orthorhombic BaH₂TeO₂F₄ (Pmn2₁, no. 31), (100) slab, film 8.2 angstroms in thickness by GGA-PBEsol -> ionization potential 7.0 eV
trigonal Ga₂NiPd₃La₂ (P3m1, no. 156), Sr at the La position (14-fold site), substituted fraction x = 1/8 by HSE -> density of states within about 0.4 eV of the Fermi level 0.451 states/eV per atom